crystal; symmetry; case; theory; remark; result
rhombohedral AgInSe2; R-3m; -; HSE06 hybrid DFT; -; density of states within about 0.4 eV of the Fermi level 0.216 states/eV per atom
Nb4AlC3; P63/mmc; Cd substituting for Al, 25% Cd; r2SCAN meta-GGA; -; density of states within about 0.4 eV of the Fermi level 0.302 states/eV per atom
orthorhombic LaZr15Si8; Imm2; -; HSE06 hybrid DFT; -; density of states within about 0.4 eV of the Fermi level 0.465 states/eV per atom
monoclinic CaIrO4; P21/c; Os replacing Ir, 1 out of 4; r²SCAN+D3(BJ)-ATM; -; "density of states within about 0.4 eV of the Fermi level 0.387 states/eV per atom; spin polarisation near the Fermi level 41.94 %; net spin moment of the cell 5.008 μB; largest spin moment on one atom 0.625 μB"
hexagonal Zr2S; P63/mmc; Hf replacing Zr, 1 out of 16; GFN1-xTB (tight binding); doubtful: the cell isn't fully relaxed; density of states within about 0.4 eV of the Fermi level 4.166 states/eV per atom
trigonal MgZrSb2; P-3m1; -; r²SCAN+SOC; -; density of states within about 0.4 eV of the Fermi level 0.313 states/eV per atom
tetragonal AgPtCu10; I4/mmm; -; DFT (PBEsol); -; "density of states within about 0.4 eV of the Fermi level 0.286 states/eV per atom; shear modulus (Hill average) 50.51 GPa; Young's modulus (Hill average) 138.0 GPa; highest zone-centre vibration of the computed cell 252.2 cm⁻¹; energy of mixing from AgCu5 and PtCu5 in the P4/mmm structure -0.044 meV/atom; Poisson's ratio (Hill average) 0.366"
orthorhombic RuNiCu2Al4; Amm2; Si replacing Al (site 1 of 2), 1 out of 16; r2SCAN meta-GGA; -; density of states within about 0.4 eV of the Fermi level 0.307 states/eV per atom
Ta3AlC2; P63/mmc; Hf substituting for Ta (3-fold site), 16.7% Hf; HSE03; -; density of states within about 0.4 eV of the Fermi level 0.251 states/eV per atom
orthorhombic W3ReS4Se4; Pmm2; neutral Se-on-W antisite (site 1 of 3), periodic cell with 24 atoms; TM; -; "density of states within about 0.4 eV of the Fermi level 0.411 states/eV per atom; net spin moment of the cell 0.046 μB; largest spin moment on one atom 0.024 μB"
TlAuSe; C2/m; -; r²SCAN+SOC; -; density of states within about 0.4 eV of the Fermi level 0.107 states/eV per atom
monoclinic Ti2Cd; C2/m; -; DFT (PBEsol); -; density of states within about 0.4 eV of the Fermi level 0.760 states/eV per atom
trigonal La3AuAl3Si2; P31m; -; MS2; -; density of states within about 0.4 eV of the Fermi level 0.437 states/eV per atom
monoclinic Sr2Mg2ZnCu3Si4; Cm; -; r2SCAN meta-GGA; -; "density of states within about 0.4 eV of the Fermi level 0.365 states/eV per atom; energy of mixing from SrMgZn2Si2 and SrMgCu2Si2 in the P-3m1 structure 5.619 meV/atom"
monoclinic TaMoAs4; P2/m; -; DFT-LDA; -; density of states within about 0.4 eV of the Fermi level 0.363 states/eV per atom
orthorhombic Mo4Co3; Cmmm; neutral Mo-on-Co antisite, periodic cell with 28 atoms; HSE06 hybrid DFT; -; density of states within about 0.4 eV of the Fermi level 0.670 states/eV per atom
monoclinic Pt11Al5; P2/m; -; r²SCAN+SOC; -; density of states within about 0.4 eV of the Fermi level 0.333 states/eV per atom
Ca10Bi4O3; I4/mmm; -; N12; -; density of states within about 0.4 eV of the Fermi level 0.465 states/eV per atom
RhPd5Au3; Imm2; -; MS-PBEl; -; density of states within about 0.4 eV of the Fermi level 1.423 states/eV per atom
hexagonal Zr5Pb3P; P63/mcm; neutral P monovacancy, periodic cell with 36 atoms; r²SCAN+rVV10; -; density of states within about 0.4 eV of the Fermi level 0.548 states/eV per atom
rocksalt CuO; -; -; r²SCAN+D3(BJ); -; density of states within about 0.4 eV of the Fermi level 0.725 states/eV per atom
trigonal TiNbSi; P31m; W replacing Ti, 1 out of 9; vdW-DF3-opt1; -; density of states within about 0.4 eV of the Fermi level 0.800 states/eV per atom
trigonal Ti3Mn8Al; P3m1; Zr replacing Ti (next to 3 Al, 12 Mn and 1 Ti), 1 out of 9; HSE06 hybrid DFT; doubtful: the cells may differ in a second way, such as a distortion that only some of them made, so their differences needn't come from the stated change; density of states within about 0.4 eV of the Fermi level 0.572 states/eV per atom
monoclinic ordered LuCuCoAs0.5P1.5; C2; -; SOGGA; -; density of states within about 0.4 eV of the Fermi level 0.376 states/eV per atom